Simulation summary

polar o-phase (Pca21) HfO2 (001) film with 6 layers of metal ions and vacuum on both sides, polar axis [001], (1×2) surface cell of 52 Å² with 3 × (F⁻ adsorbed on the P+ surface, F substituted for O on the P− surface) by LDA on r²SCAN+rVV10 geometries (remark: not checked against measurements; it may have no barrier to the lower form; only metastable) -> vacuum-level shift on going from the negatively to the positively polarised face -0.59 eV
polar o-phase (Pca21) ZrO2 (111) film with 5 layers of metal ions and vacuum on both sides, polar direction c, strained +3% along both in-plane directions, compensating ions added per 49 Å² cell: 1 OH⁻ on the positive side, 1 H⁺ on the negative side by r²SCAN+rVV10 (remark: not checked against measurements; sensitive to the arrangement of H) -> vacuum-level shift on going from the negatively to the positively polarised face 0.79 eV, change in ionization potential relative to the bare film (from the bulk VBM, averaged over both surfaces) -0.38 eV
polar o-phase (Pca21) Hf0.5Zr0.5O2 (011) film with 6 layers of metal ions and vacuum on both sides, [001] polar axis, Hf and Zr on alternating atomic planes, pristine surfaces by HSE06 on r²SCAN+rVV10 geometries (remark: not checked against measurements; it may have no barrier to the lower form; only metastable) -> vacuum-level shift on going from the negatively to the positively polarised face -0.75 eV
3-cation-layer free-standing (0001) slab of hexagonal wurtzite AlN (P63mc), 2×2 slab, F⁻ on the positive side and H⁺ on the negative side, each at a coverage of 3 per 33 Å² by LDA on r²SCAN+rVV10 geometries (remark: not checked against measurements; sensitive to the arrangement of H) -> vacuum-level shift on going from the negatively to the positively polarised face 4.63 eV